r2SCAN shifted to the HSE06 gap gives AgNO3 (R3m) a refractive index at 589 nm (across c) of 1.99 and a refractive index at 589 nm (along c) of 1.61. Experimentally, AgNO3 (Pbca) has a refractive index of 1.729 (at 589 nm).
r2SCAN predicts that BaIn9Mg3 (C2/m) has a nearest neighbours (Mg–In) of 3.01 Å, a nearest neighbours (In–In) of 3.10 Å and a nearest neighbours (Ba–In) of 3.68 Å.
r2SCAN gives AgCl6Os (P4_2/m) an electron density of states mass of 5.3 m_e, an effective density of conduction states at 300 K of 3e+20 per cm³, a distance to the next conduction band of its spin of 0.00 eV, a hole mass of 6.7 m_e, a hole density of states mass of 7.5 m_e and an effective density of valence states at 300 K of 5.1e+20 per cm³.
r2SCAN+rVV10 gives GeSbSe2Y4 (P2/m) a field gradient Vzz (Ge) of 0.95 ×10²¹ V/m², a field gradient's asymmetry (Ge) of 0.52, a quadrupole coupling size (Ge) of 4.50 MHz, a highest NQR line (Ge) of 0.734 MHz, a field gradient Vzz (Sb) of 2.27 ×10²¹ V/m² and a field gradient's asymmetry (Sb) of 0.59.